Computed values

Q: What does PBEsol give for LaRu<sub>2</sub>P<sub>2</sub> (I4/mmm) (compare: elements)?
A: The volume in PBEsol is 17.06 Å³ per atom and the formation energy in PBEsol is -1.092 eV per atom.